Computed values

Crystal	Symmetry	Method	Result
FeC2	Immm	GGA-PBEsol	mean density of states in a window of roughly ±0.4 eV centred on E_F 0.406 states/eV per atom; max. Γ phonon freq. (computed cell) 1383 cm^-1
Gd2N	R-3m	PBEsol+U	volume per atom 21 Å^3/atom
Zn3PtMg3Ge2	P-62m	r²SCAN	300 K lattice-scattering resistivity in the basal plane 17.59 μΩ cm; 300 K lattice-scattering resistivity along c 10.06 μΩ cm; electron-phonon interaction constant lambda 0.385; average distance an electron travels between collisions at 300 K 12.01 nm
Ga3AlZn2O8	R-3m	MACE-MPA-0 (machine-learned potential)	volume per atom 11 Å^3/atom